First-principles data

Q: What does DFT (PBEsol) give for a film, in (100) orientation, of PtSi (roughly 11 Å in thickness, outermost Si sites occupied by Ge)?
A: The mean distance to the nearest neighbour is 2.429 Å, the height between the outermost atoms is 10.56 Å and the distance from a replaced site to the nearest atom of the rest of the film is 2.523 Å.

Q: What does DFT (PBEsol) give for InAl₃As₃Sb (Cm, No. 8)?
A: The mean distance from Al to its 4 nearest neighbours is 2.525 Å.

Q: What does PET-MAD-S 1.6 (machine-learned potential) give for HfZrTiN₃ (Imm2, No. 44)?
A: The volume is 11.2 Å³ per atom.

Task: estimate the DFT (PBE) result for Pt6CoNiGe4Si4 (Cm).
Answer: formation energy -0.53 eV per atom

Task: estimate the MACE-MPA-0+D3(BJ) (machine-learned potential) result for a substitutional Sn impurity at the Bi site (Sn_{Bi}) (8-fold site) in Bi₂SO₅ (Aem2, No. 39) (1/8 substitution).
Answer: substitution energy 0.30 eV

Q: What does PBE+D3(BJ) give for NiAs-type SnCu?
A: The density of states within about 0.2 eV of the Fermi level is 0.315 states/eV per atom and the mean Fermi velocity is 11.71 10⁵ m/s.

Task: estimate the DFT (PBEsol) result for the (010) face of NbWMoC₃ (Amm2, No. 38) (8.9 Å thick).
Answer: density of states within about 0.2 eV of the Fermi level 0.544 states/eV per atom

Q: What does PBEsol+D3 give for a substitutional N impurity at the O site (N_{O}) (12-fold site) in La₂O₃ (C2/m, No. 12) (doped at 1 in 15, biaxially strained by -4.5% in the (112̄0) plane)?
A: The net spin moment of the cell is 1 μB and the largest spin moment on one atom is 0.672 μB.

Q: What does PBE+D3(BJ) give for a 2D form of ε-GaSe (3-layer)?
A: The mean distance to the nearest neighbour is 2.468 Å, the height between the outermost atoms is 20.72 Å and the mean spacing of the layers is 7.945 Å.

Task: estimate the DFT (PBEsol) result for a neutral Nb-on-Cr antisite defect (Nb_{Cr}) in C15 NbCr₂ (24-atom simulation cell).
Answer: mean outward shift of the defect site's first shell of neighbours 0.078 Å and largest shift of a host atom 0.078 Å

Q: What does DFT (PBE) give for the (110) face of CsCl-type RuSi (Pm3̄m, No. 221) (12.5 Å thick)?
A: The surface energy is 1.59 J/m².

In the lab, Ag (Fm-3m) shows a = 4.09 Å (fcc, in calcined multiphase oxide composite powder, XRD Rietveld refinement).
Task: estimate the DFT (PBE) result for Ag.
Answer: lattice constant a 4.146 Å

Measurements on InSb (zincblende, F-43m) find a density of 5774 kg/m³ (300 K).
Q: What does PBE+D3(BJ) give for InSb (P4/nmm, No. 129)?
A: The lattice constant a is 4.839 Å, the lattice constant c is 4.711 Å, the density is 7.122 g/cm³, the mean distance to the nearest neighbour is 3.024 Å and the mean spacing of the layers is 4.711 Å.

Q: What does PET-OMat-S+D3(BJ) (machine-learned potential) give for ordered MoTe₀.₅S₁.₅ (Cm, No. 8)?
A: The formation energy is -0.82 eV per atom.

Q: What does HSE06@PBE give for a 2D form of BiSbS₃ (R3m, No. 160) (layer count 1)?
A: The theoretical band gap is 1.43 eV.

Task: estimate the HSE06@PBE result for a neutral Se interstitial in Zr2Sn2S7Se (Cm) (24-atom cell).
Answer: theoretical widest gap near the Fermi level 0.720 eV and theoretical gap between filled and empty levels 0.720 eV

Task: estimate the DFT (r2SCAN) result for Cs3SbAsI9 (P3m1).
Answer: theoretical band gap 1.63 eV

Task: estimate the DFT (PBE) result for the (112̄0) face of ScNbC₂ (R3̄m, No. 166) (6.4 Å thick).
Answer: density of states at the Fermi level 0.160 states/eV per atom

Q: What does PET-OMat-S (machine-learned potential) give for TaV2W3 (Cmmm)?
A: The shear modulus (Hill average) is 74.55 GPa and the Young's modulus (Hill average) is 202.5 GPa.

Q: What does DFT (r2SCAN) give for Si4GeC3 (P-43m) (remark: doubtful)?
A: The density of states within about 0.4 eV of the Fermi level is 0.084 states/eV per atom.

Q: What does MACE-MPA-0 (machine-learned potential) give for a neutral O vacancy (site 3 of 3) in Si2CO6 (C2) (36-atom cell, from the pure elements)?
A: The formation energy is 6.02 eV.

Task: estimate the DFT-LDA result for a substitutional Mg impurity at the Ti site (Mg_{Ti}) in B27 TiSi (Mg doping level: 12.5%).
Answer: lattice constant a 6.524 Å, lattice constant b 3.591 Å, lattice constant c 4.962 Å, mean distance from the doped site to its 7 nearest neighbours 2.652 Å and change in volume per atom 2.252 %

Task: estimate the DFT (PBEsol) result for MgVAsO6 (Cm).
Answer: highest zone-centre vibration of the computed cell 979.9 cm⁻¹

Task: estimate the PBE+D3(BJ) result for a 2D form of WMoSe₂Te₂ (Pmn2₁, No. 31) (layer count 1).
Answer: mean distance to the nearest neighbour 2.615 Å, height between the outermost atoms 3.969 Å, lattice constant a 3.342 Å and lattice constant b 6.088 Å

Task: estimate the DFT (PBE) result for a substitutional Cl impurity at the S site (Cl_{S}) (site 1 of 5) in Zn₆S₅Se (P3m1, No. 156) (Cl doping level: 5%).
Answer: lattice constant a 3.908 Å, lattice constant c 19.12 Å, mean distance from the doped site to its 4 nearest neighbours 2.597 Å and change in volume per atom 1.656 %

Task: estimate the DFT (PBEsol) result for the (111) face of Cs₂HfCl₆ (Fm3̄m, No. 225) (11.9 Å thick).
Answer: surface energy 0.06 J/m²

Task: estimate the DFT (PBEsol) result for a substitutional Nb impurity at the Sn site (Nb_{Sn}) in Ba₂ZrSnO₆ (Fm3̄m, No. 225) (1/4 substitution) (remark: doubtful).
Answer: net spin moment of the cell 0.333 μB and largest spin moment on one atom 0.115 μB

Task: estimate the DFT (PBE) result for a film, in (110) orientation, of IrCoAl₂ (approximately 8 Å thick).
Answer: work function 4.92 eV

Task: estimate the DFT (r2SCAN) result for In₄Ga₂As₅P (Cm, No. 8).
Answer: hole mass (harmonic mean over directions) 0.069 m_e and energy of mixing from In2GaP3 and In2GaAs3 in the Imm2 structure 5.495 meV/atom

Task: estimate the r2SCAN+rVV10 result for Mo.
Answer: density of states within about 0.4 eV of the Fermi level 0.587 states/eV per atom

Task: estimate the DFT (r2SCAN) result for a substitutional I impurity at the Se site (I_{Se}) (site 2 of 3) in ordered ZnSe₀.₅Te₀.₅ (P3m1, No. 156) (1/9 substitution) (remark: doubtful: it includes the strain energy of another functional's geometry).
Answer: substitution energy 1.81 eV

Q: What does EAM (force field) give for Pt₂NiPd₂ (Cm, No. 8)?
A: The transverse speed of sound in a polycrystal is 2.053 km/s and the elastic Debye temperature is 286.3 K.